Simulation summary

HoCuAs<sub>2</sub> (P4/nmm)
functional: r²SCAN
band centre from the Fermi level (filled shells, As 4p): -3.33 eV

Sr<sub>2</sub>AuGaP (P2<sub>1</sub>/m)
functional: r²SCAN+rVV10
band centre from the Fermi level (filled shells, P 3p): -2.69 eV

AgSb<sub>2</sub>S<sub>4</sub> (C2/c)
functional: r²SCAN
band centre from the Fermi level (filled shells, S 3p): -3.15 eV

YbAuBi (P6<sub>3</sub>mc)
functional: r²SCAN+rVV10
band centre from the Fermi level (filled shells, Bi 6s): -12.00 eV
electrons per atom (filled shells, Bi 6p): 3.6
band centre from the Fermi level (filled shells, Bi 6p): -3.68 eV

K<sub>3</sub>NpV<sub>2</sub>Se<sub>6</sub> (C2/m)
functional: r²SCAN+rVV10
band centre from the Fermi level (filled shells, V 3d): -1.35 eV
electrons per atom (filled shells, Se 4p): 4.8
band centre from the Fermi level (filled shells, Se 4p): -2.71 eV

Sc<sub>4</sub>MgC<sub>2</sub>Te (P-6m2)
functional: r²SCAN
band centre from the Fermi level (filled shells, Te 5p): -3.75 eV

filled skutterudite YbFe<sub>4</sub>P<sub>12</sub>
functional: r²SCAN
band centre from the Fermi level (filled shells, P 3p): -4.01 eV

Cu<sub>2</sub>SbSe<sub>3</sub> (C2/m)
functional: r²SCAN+rVV10
band centre from the Fermi level (filled shells, Se 4p): -3.11 eV

Sc<sub>4</sub>AsSe<sub>4</sub> (I4/m)
functional: r²SCAN
band centre from the Fermi level (filled shells, Se 4p): -4.29 eV

La<sub>4</sub>AsTe<sub>2</sub>Se (P2/m)
functional: r²SCAN+rVV10
band centre from the Fermi level (filled shells, Se 4p): -4.46 eV

CaLa<sub>3</sub>Sb<sub>4</sub> (Pm-3m)
functional: r²SCAN+rVV10
band centre from the Fermi level (filled shells, Sb 5p): -1.13 eV

Hf2V4Ge3C3 (C2/c)
functional: r²SCAN
band centre from the Fermi level (filled shells, Ge 4p): -3.82 eV
electrons per atom (filled shells, C 2p): 3.3
band centre from the Fermi level (filled shells, C 2p): -4.34 eV